With r2SCAN meta-GGA, we obtain for YAu4Al8Si in I4/mmm a PDOS(EF) of yttrium 4d orbitals per eV per atom of Y of 0.48, a PDOS(EF) of gold 5d orbitals per eV per atom of Au of 0.045, a PDOS(EF) of aluminum 3p orbitals per eV per atom of Al of 0.24 and a PDOS(EF) of silicon 3p orbitals per eV per atom of Si of 0.22.
With r2SCAN+rVV10 shifted to the HSE06 gap, we obtain for CsTlSnCl4 in I4mm a refractive index perpendicular to the c axis at 589 nm of 2.46 and a refractive index at 589 nm for light polarized along c of 2.05.
With r2SCAN+rVV10, we obtain for rhombohedral PtY8As3Te4 in R-3m a second-order elastic constant C11 of 128 GPa, a second-order elastic constant C12 of 38.4 GPa, a second-order elastic constant C13 of 48.7 GPa, a second-order elastic constant C33 of 110 GPa, a second-order elastic constant C44 of 54.3 GPa and a second-order elastic constant C14 of -18.9 GPa.
Calculations on triclinic lanthanum yttrium oxide (La5Y11O24) in P1 with r2SCAN meta-GGA yield an energy separation ΔE to the next valence band of 0.02 eV.
Calculations on triclinic Zr4Ni intermetallic in P-1 with r2SCAN meta-GGA yield an average Bader charge of Zr of 0.42 e and an average Bader charge of Ni of -1.70 e.
Calculations on monoclinic sodium protactinium plutonium nitride (Na3PaPu2N6) in C2/m with r2SCAN meta-GGA yield an E_above_hull of 12 meV/atom, an atomisation energy per atom of 4.84 eV/atom, a mass per unit volume of 8.06 g/cm3 and a SOC-corrected formation energy of -1.158 eV/atom.
With r2SCAN+U, we obtain for BaYCo4O7 in Cmc21 an electron effective mass m* of 17.00 m₀.
Calculations on orthorhombic bismuth copper palladium telluride (BiCuPdTe3) in P212121 with r2SCAN shifted to the HSE06 gap + SOC yield a calculated onset energy in excess of the band gap Eg of 0.23 eV, an energy at which direct absorption first reaches 10 per micrometre of 0.84 eV, an absorption coefficient at 589 nm from direct transitions of 74 per μm and a photovoltaic efficiency limit of a 0.5 μm film from direct optical transitions of 10.6 %.
With r2SCAN meta-GGA, we obtain for tetragonal Mn3Ba2Sb2O2 in I4/mmm a second-order elastic constant C11 of 104 GPa, a second-order elastic constant C12 of 45.6 GPa, a second-order elastic constant C13 of 33.2 GPa, a second-order elastic constant C33 of 72.1 GPa, a second-order elastic constant C44 of 41.3 GPa and a second-order elastic constant C66 of 50.8 GPa.
With r2SCAN+rVV10, we obtain for triclinic C20H34N6NiO4 in P-1 an occupation n_2p per N atom of 3.5, a band center ε_2p − E_VBM of occupied N states of -5.72 eV, an occupation n_1s per H atom of 0.6, a band center ε_1s − E_VBM of occupied H states of -6.52 eV, an occupation n_3d per Ni atom of 8.3 and a band center ε_3d − E_VBM of occupied Ni states of -2.01 eV.
With r2SCAN meta-GGA, we obtain for half-Heusler SnPdTi a Pugh's ratio B/G of 2.47, a vl of 5.12 km/s, a transverse elastic wave velocity vt of 2.63 km/s, a Debye-averaged speed of sound of 2.94 km/s, a θ_Debye of 325 K and a minimum lattice thermal conductivity of 0.79 W/m·K.
With r2SCAN meta-GGA, we obtain for Mg2ZnSeS2 in Cmc21 a me* along c of 0.23 m₀, an electron effective mass along the a axis of 0.25 m₀ and an electron effective mass along b of 0.25 m₀.